Calculations on Br3Cl3INb3Se [P3m1] with r2SCAN+rVV10 yield a mean Bader charge on niobium atoms of 1.53 e, a mean Bader charge on selenium atoms of -0.68 e, a mean Bader charge on iodine atoms of -0.45 e, a mean Bader charge on bromine atoms of -0.57 e and a mean Bader charge on chlorine atoms of -0.59 e. Calculations on BrH12N7P2 [P-1] with r2SCAN+rVV10 yield a mean Bader charge on phosphorus atoms of 3.68 e, a mean Bader charge on nitrogen atoms of -1.72 e, a mean Bader charge on hydrogen atoms of 0.45 e and a mean Bader charge on bromine atoms of -0.74 e. Calculations on Hg2ILi [Cmcm] with r2SCAN+rVV10 yield a mean Bader charge on lithium atoms of 0.91 e, a mean Bader charge on mercury atoms of -0.01 e and a mean Bader charge on iodine atoms of -0.89 e. Calculations on NaNbRb2Te4 [I-42m] with r2SCAN+rVV10 yield a mean Bader charge on rubidium atoms of 0.79 e, a mean Bader charge on sodium atoms of 0.85 e, a mean Bader charge on niobium atoms of 1.38 e and a mean Bader charge on tellurium atoms of -0.95 e. With r2SCAN+rVV10, we obtain for HI2Tm [R3m] a mean Bader charge on thulium atoms of 1.87 e, a mean Bader charge on hydrogen atoms of -0.65 e and a mean Bader charge on iodine atoms of -0.61 e. With r2SCAN+rVV10, we obtain for Al3Cl12Y [P3112] a mean Bader charge on yttrium atoms of 2.19 e, a mean Bader charge on aluminum atoms of 2.46 e and a mean Bader charge on chlorine atoms of -0.80 e. With r2SCAN+rVV10, we obtain for AtS8Ta2 [I422] a mean Bader charge on tantalum atoms of 1.96 e, a mean Bader charge on sulfur atoms of -0.46 e and a mean Bader charge on astatine atoms of -0.19 e. With r²SCAN, we obtain for NbRuPd [C2/m] a mean Bader charge on niobium atoms of 1.31 e, a mean Bader charge on ruthenium atoms of -0.72 e and a mean Bader charge on palladium atoms of -0.59 e. Calculations on HoMn2 [Fd-3m] with r²SCAN yield a mean Bader charge on holmium atoms of 1.27 e and a mean Bader charge on manganese atoms of -0.63 e. Calculations on La4ScY [Cmmm] with r²SCAN yield a mean Bader charge on lanthanum atoms of 0.05 e, a mean Bader charge on yttrium atoms of 0.19 e and a mean Bader charge on scandium atoms of -0.37 e. With r²SCAN, we obtain for Ni4Rh7Ir [P-1] a mean Bader charge on nickel atoms of 0.22 e, a mean Bader charge on rhodium atoms of -0.09 e and a mean Bader charge on iridium atoms of -0.23 e. Calculations on Cl10OsY6 [P-1] with r2SCAN+rVV10 yield a mean Bader charge on yttrium atoms of 1.83 e, a mean Bader charge on osmium atoms of -2.99 e and a mean Bader charge on chlorine atoms of -0.80 e. Calculations on α-H2NNa with r²SCAN yield a mean Bader charge on sodium atoms of 0.85 e, a mean Bader charge on nitrogen atoms of -1.42 e and a mean Bader charge on hydrogen atoms of 0.28 e. Calculations on CeB2C [R-3m] with r²SCAN yield a mean Bader charge on cerium atoms of 1.66 e, a mean Bader charge on boron atoms of 0.35 e and a mean Bader charge on carbon atoms of -2.36 e. With r²SCAN, we obtain for NiRhPt2 [P4/mmm] a mean Bader charge on nickel atoms of 0.44 e, a mean Bader charge on rhodium atoms of 0.20 e and a mean Bader charge on platinum atoms of -0.32 e. With r²SCAN, we obtain for Ce5Si3 [P63/mcm] a mean Bader charge on cerium atoms of 1.11 e and a mean Bader charge on silicon atoms of -1.85 e.